Within PBE0-D3(BJ)/SMD//B3LYP-D4 with 12 explicit outer waters, the reaction [Mo(OH)4(H2O)2] + C6H8O7 ⇌ [Mo(C6H6O7)(OH)2(H2O)] + 3 H2O in aqueous solution (ligand, in any protonation state: citrate) (remark: not checked against measurements, and ωB97M-V/SMD's mean absolute error on binding constants is 2.5 log units) is found to have a log_10 K (25 °C) of 11.7.
the aqueous ligand substitution [NbO(H2PO4)(OH)2(H2O)2] + H3PO4 → [NbO(H2PO4)2(OH)(H2O)2] + H2O (ligand, in any protonation state: phosphate) was studied in PBE0-D3(BJ)/SMD//B3LYP-D4 with 12 explicit outer waters (remark: not checked against measurements, and ωB97M-V/SMD's mean absolute error on binding constants is 2.5 log units), where its log_10 K (25 °C) equals 3.8.
Within DLPNO-CCSD(T)/CBS//B3LYP-D4 plus ωB97M-V/SMD solvation with no outer waters, the exchange reaction C2H4O2 + [Ta(C2H3O2)(OH)5]⁻ ⇌ H2O + [TaO(C2H3O2)2(OH)2(H2O)]⁻ in aq. solution (ligand, in any protonation state: acetate) (remark: not checked against measurements, and ωB97M-V/SMD's mean absolute error on binding constants is 9.3 log units) is found to have a log_10 K (25 °C) of 5.7.
the solution-phase equilibrium C2H4O3 + [Hf(OH)2(H2O)6]²⁺ ⇌ [Hf(C2H2O3)(H2O)6]²⁺ + 2 H2O (solvent: water) (ligand, in any protonation state: glycolate) was studied in ωB97M-V/SMD//B3LYP-D4 with 12 explicit outer waters (remark: not checked against measurements, and ωB97M-V/SMD's mean absolute error on binding constants is 2.5 log units), where its log_10 K (25 °C) equals 7.8 and its standard Gibbs free energy of reaction at 25 °C equals -44.5 kJ/mol.
the reaction [Mo(OH)4(H2O)2] + C3H4O4 ⇌ [MoO(C3H2O4)(H2O)3] + 2 H2O in aqueous solution (ligand, in any protonation state: malonate) was studied in PBE0-D3(BJ)/SMD//B3LYP-D4 with 12 explicit outer waters (remark: not checked against measurements, and ωB97M-V/SMD's mean absolute error on binding constants is 2.5 log units), where its log_10 K (25 °C) equals 3.9.
the exchange reaction H2O2 + [NbO(O2)2(H2O)2]⁻ ⇌ H2O + [Nb(O2)3(H2O)2]⁻ in aq. solution (ligand, in any protonation state: peroxide) was studied in DLPNO-CCSD(T)/CBS//B3LYP-D4 plus ωB97M-V/SMD solvation with no outer waters (remark: not checked against measurements, and ωB97M-V/SMD's mean absolute error on binding constants is 9.3 log units), where its log_10 K (25 °C) equals 3.7.
Within PBE0-D3(BJ)/SMD//B3LYP-D4 with 12 explicit outer waters, the aqueous equilibrium [CrO2(OH)2] + C6H8O7 ⇌ [CrO2(C6H7O7)(OH)] + H2O (ligand, in any protonation state: citrate) (remark: not checked against measurements, and ωB97M-V/SMD's mean absolute error on binding constants is 2.5 log units; a species often fell apart among outer waters) is found to have a log_10 K (25 °C) of -3.0.
Within PBE0-D3(BJ)/SMD//B3LYP-D4 with 12 explicit outer waters, the aqueous equilibrium [B(H2PO4)(OH)2(H2O)] + H3PO4 ⇌ [B(H2PO4)2(OH)(H2O)] + H2O (ligand, in any protonation state: phosphate) (remark: not checked against measurements, and ωB97M-V/SMD's mean absolute error on binding constants is 2.5 log units) is found to have a log_10 K (25 °C) of -0.8.